Computed values

[HSE06 hybrid DFT] zinc-blende Si₀.₅Ge₀.₅, interstitial Co atom (Coᵢ), an ordered alloy, charge +1, spin 1, about Td symmetry, nucleus: Co with 4 Si at 2.45 to 2.46 Å and 6 Ge at 2.80 to 2.81 Å, part of the defect and with the most spin (remark: transition-metal guests' couplings missed their lab check; the orbital term is left out, and may be large): isotropic ⁵⁹Co hyperfine coupling a = -123 MHz, axial ⁵⁹Co hyperfine coupling b (A∥ = a + 2b) = 0.00 MHz
[HSE06 hybrid DFT] β-SiC, Co-on-Si substitution (CoSi), 3C polytype, charge -1, spin 2, about D2d symmetry, nucleus: Co with 4 C at 1.99 Å, part of the defect and with the most spin (remark: transition-metal guests' couplings missed their lab check; the orbital term is left out, and may be large): isotropic ⁵⁹Co hyperfine coupling a = -91.7 MHz, axial ⁵⁹Co hyperfine coupling b (A∥ = a + 2b) = 40.9 MHz
[HSE06 hybrid DFT] hafnon (HfSiO₄), Co-on-Hf substitution (CoHf), charge -3, spin 1, about C2v symmetry, nucleus: Co with 6 O at 2.15 to 2.28 Å, part of the defect and with the most spin (remark: transition-metal guests' couplings missed their lab check; the orbital term is left out, and may be large): isotropic ⁵⁹Co hyperfine coupling a = -198 MHz, axial ⁵⁹Co hyperfine coupling b (A∥ = a + 2b) = 17.1 MHz
[PBEsol on HSE06 geometries] Si, Zn-Co pair (Zn_Si–Coᵢ), charge -1, spin 1, about C3v symmetry, nucleus: Co with 1 Zn at 2.40 Å and 9 Si at 2.48 to 2.78 Å, part of the defect and with the most spin (remark: transition-metal guests' couplings missed their lab check; the orbital term is left out, and may be large): isotropic ⁵⁹Co hyperfine coupling a = -95.4 MHz, axial ⁵⁹Co hyperfine coupling b (A∥ = a + 2b) = 16.9 MHz